Computed values

Task: estimate the TM result for Se substituting for S in KInS [Cmcm] (1 in 12) (remark: doubtful: it includes the strain energy of another functional's geometry).
Answer: substitution energy E$_{sub}$ 0.25 eV